Calculated properties

ωB97M-V//ωB97X-D3(BJ) gives gaseous SiH3(NMe2) (name: (dimethylamino)silane) a N(2p) character of the hole left by vertical ionisation of 68 %, a H(1s) character of the hole left by vertical ionisation of 26 % and an RMS radius of the orbital vacated by vertical ionization of 1.6 Å.
ωB97M-V//ωB97X-D3(BJ) gives gaseous InMe2(NSi2H6) (name: (disilylamido)dimethylindium) a N(2p) character of the hole left by vertical ionisation of 68 %, a H(1s) character of the hole left by vertical ionisation of 27 % and an RMS radius of the orbital vacated by vertical ionization of 1.8 Å.
ωB97M-V//ωB97X-D3(BJ) predicts that gaseous Mo(NtBu)2Br2 (name: dibromobis(tert-butylimido)molybdenum) has a N(2p) character of the hole left by vertical ionisation of 66 %, a C(2p) character of the hole left by vertical ionisation of 11 %, a Br(4p) character of the hole left by vertical ionisation of 11 %, a Mo(4d) character of the hole left by vertical ionisation of 5 % and an RMS radius of the orbital vacated by vertical ionization of 2.3 Å.
ωB97M-V//ωB97X-D3(BJ) predicts that gaseous SnH3(NCO) (name: trihydrido(isocyanato)tin) has a N(2p) character of the hole left by vertical ionisation of 52 %, an O(2p) character of the hole left by vertical ionisation of 32 %, a H(1s) character of the hole left by vertical ionisation of 10 % and an RMS radius of the orbital vacated by vertical ionization of 1.8 Å.
ωB97M-V//ωB97X-D3(BJ) gives gaseous NHiPr (name: isopropylaminyl radical) (remark: spin-contaminated) a N(2p) character of the hole left by vertical ionisation of 78 %, a H(1s) character of the hole left by vertical ionisation of 12 %, a C(2p) character of the hole left by vertical ionisation of 8 % and an RMS radius of the orbital vacated by vertical ionization of 1.3 Å.
ωB97M-V//ωB97X-D3(BJ) predicts that gaseous SiF2(NH2)2 (name: diaminodifluorosilane) has a N(2p) character of the hole left by vertical ionisation of 94 % and an RMS radius of the orbital vacated by vertical ionization of 1.7 Å.
ωB97M-V//ωB97X-D3(BJ) gives gaseous BH2(NMe2) (name: (dimethylamino)borane) a N(2p) character of the hole left by vertical ionisation of 60 %, a H(1s) character of the hole left by vertical ionisation of 18 %, a B(2p) character of the hole left by vertical ionisation of 14 %, a C(2p) character of the hole left by vertical ionisation of 6 % and an RMS radius of the orbital vacated by vertical ionization of 1.5 Å.
ωB97M-V//ωB97X-D3(BJ) predicts that gaseous NC4H8 (name: the neutral radical of the pyrrolidino ligand) has a N(2p) character of the hole left by vertical ionisation of 72 %, a H(1s) character of the hole left by vertical ionisation of 20 %, a C(2p) character of the hole left by vertical ionisation of 7 % and an RMS radius of the orbital vacated by vertical ionization of 1.4 Å.